Simulation summary

| Crystal | Space group | Functional | Mean electron effective mass [electron masses] |
|---|---|---|---|
| MgAl2SeS3 | Cm | r²SCAN+D3(BJ)-ATM | 0.47 |